First-principles data

La2IrRhP2O2 [P-4m2, no. 115], neutral O vacancy defect (VO) (site 2 of 2), 32-atom supercell by r2SCAN+D3(BJ) -> density of states within about 0.4 eV of the Fermi energy 0.448 states/eV per atom
TiMoC [R3m, no. 160], Cr atom occupying a Mo lattice site (CrMo) (site 2 of 2), substituted fraction x = 1/8 by DFT (PBEsol) -> density of states within about 0.4 eV of the Fermi energy 0.752 states/eV per atom
Mg2MoPd9 [P4/mmm, no. 123], neutral Pd vacancy defect (VPd) (site 3 of 4), 48-atom supercell by r2SCAN meta-GGA -> density of states within about 0.4 eV of the Fermi energy 0.707 states/eV per atom
ikunolite (Bi4S3), neutral S vacancy defect (VS) (6-fold site), 28-atom supercell by DFT-LDA -> density of states within about 0.4 eV of the Fermi energy 0.273 states/eV per atom
GeBiTe3 [P2_1/m, no. 11] by rVV10 -> density of states within about 0.4 eV of the Fermi energy 0.601 states/eV per atom
Ag14GaGe [Amm2, no. 38], neutral Ag vacancy defect (VAg) (site 3 of 7), 32-atom supercell by DFT (PBEsol) -> density of states within about 0.4 eV of the Fermi energy 0.294 states/eV per atom
Ca2HfZrSb4 [P2/m] by vdW-DF-cx -> density of states within about 0.4 eV of the Fermi energy 0.276 states/eV per atom
Ca2Pd3Ga [R-3m, no. 166] by DFT (PBEsol) -> density of states within about 0.4 eV of the Fermi energy 0.389 states/eV per atom
HfV2B6 [P-31m, no. 162], Ga atom occupying a B lattice site (Ga_B), substituted fraction x = 1/18 by r2SCAN meta-GGA -> density of states within about 0.4 eV of the Fermi energy 0.407 states/eV per atom
La2Au3AgAl4 [C222, no. 21], In atom occupying an Al lattice site (InAl) (site 2 of 3), substituted fraction x = 1/12 by DFT (PBEsol) -> density of states within about 0.4 eV of the Fermi energy 0.544 states/eV per atom
CaYSc2Se4 [P2/m, no. 10], neutral Y-on-Ca antisite defect (YCa), 32-atom supercell by DFT (PBEsol) -> density of states within about 0.4 eV of the Fermi energy 0.508 states/eV per atom
Ge6C [R3m], neutral Ge vacancy (site 2 of 12), 42-atom cell by HSE06 hybrid DFT -> density of states within about 0.4 eV of the Fermi energy 0.153 states/eV per atom
Ca3ZnN [Pm-3m, no. 221], P atom occupying a N lattice site (PN), substituted fraction x = 1/8 by r2SCAN+D3(BJ)-ATM -> density of states within about 0.4 eV of the Fermi energy 0.582 states/eV per atom
Hf5Si3 [P6_3/mcm, no. 193], Al atom occupying a Hf lattice site (AlHf) (8-fold site), substituted fraction x = 1/20 by DFT (PBEsol) -> density of states within about 0.4 eV of the Fermi energy 0.514 states/eV per atom
TiSe2 [P63/mmc] by HSE12s -> density of states within about 0.4 eV of the Fermi energy 0.228 states/eV per atom
Pd5Te [Cmmm, no. 65], neutral interstitial O (O_i), 36-atom supercell by r2SCAN meta-GGA -> density of states within about 0.4 eV of the Fermi energy 0.687 states/eV per atom
YPtPdIn [P-3m1, no. 164], neutral Pt vacancy defect (VPt), 32-atom supercell by HSE06 hybrid DFT -> density of states within about 0.4 eV of the Fermi energy 0.462 states/eV per atom
Nb3Mo5 [Im-3m, no. 229] by HSE06 hybrid DFT -> density of states within about 0.4 eV of the Fermi energy 0.474 states/eV per atom
SrAu2Ag2 [I4/mmm, no. 139], Li atom occupying an Ag lattice site (LiAg), substituted fraction x = 1/10 by DFT (PBEsol) -> density of states within about 0.4 eV of the Fermi energy 0.338 states/eV per atom
CaLa3Te4 [Cmmm, no. 65], neutral Ca vacancy defect (VCa), 32-atom supercell by DFT (PBEsol) -> density of states within about 0.4 eV of the Fermi energy 0.561 states/eV per atom
Cs2IrClBr5 [I4mm] by DFT-LDA -> density of states within about 0.4 eV of the Fermi energy 0.781 states/eV per atom, spin polarisation of the electronic states near the Fermi level -20.42 %, maximum atom-resolved spin moment 0.514 μ_B
VAsTe [Immm, no. 71] by MS-PBEl -> density of states within about 0.4 eV of the Fermi energy 0.445 states/eV per atom, spin polarisation of the electronic states near the Fermi level 35.44 %, maximum atom-resolved spin moment 1.194 μ_B
FeCo2Ge2 [Pmma, no. 51], Au atom occupying a Co lattice site (AuCo) (11-fold site), substituted fraction x = 1/12 by DFT (PBEsol) (remark: doubtful: it relaxed to a cell whose proportions differ from the given one's by over 8%) -> density of states within about 0.4 eV of the Fermi energy 0.830 states/eV per atom, spin polarisation of the electronic states near the Fermi level -29.59 %, net spin magnetisation per cell 15.31 μ_B, maximum atom-resolved spin moment 2.329 μ_B
TaPt9Cu2 [P4/mmm], Nb substituting for Ta, 1 in 4 by r2SCAN+D3(BJ)-ATM -> density of states within about 0.4 eV of the Fermi energy 0.821 states/eV per atom
Pt2S3 [C2/m, no. 12] by HSE06+D3(BJ) -> density of states within about 0.4 eV of the Fermi energy 0.171 states/eV per atom
BaMgAu [P-6m2] by HISS -> density of states within about 0.4 eV of the Fermi energy 0.645 states/eV per atom
Hf3Zr2TaN6 [P3m1], O substituting for N (site 5 of 6), 1 in 24 by r2SCAN+rVV10 -> density of states within about 0.4 eV of the Fermi energy 0.273 states/eV per atom
Sc6As2Te3Se [P-1, no. 2], I atom occupying a Te lattice site (ITe) (site 1 of 2), substituted fraction x = 1/9 by r2SCAN+SOC -> density of states within about 0.4 eV of the Fermi energy 0.512 states/eV per atom
Zr6C3O2 [C2/m, no. 12] by AM05 -> density of states within about 0.4 eV of the Fermi energy 0.308 states/eV per atom
CaNi3Al2 [P6/mmm, no. 191], neutral Al-on-Ni antisite defect (AlNi), 36-atom supercell by BEEF-vdW -> density of states within about 0.4 eV of the Fermi energy 0.479 states/eV per atom
Rb5Hg19 [I4/m, no. 87], neutral Rb vacancy defect (VRb) (17-fold site), 24-atom supercell by DFT (PBEsol) -> density of states within about 0.4 eV of the Fermi energy 0.335 states/eV per atom
CdO [Fm-3m] by DFT (PBEsol) -> density of states within about 0.4 eV of the Fermi energy 0.272 states/eV per atom, maximum zone-centre vibrational frequency of the computational cell 381.0 1/cm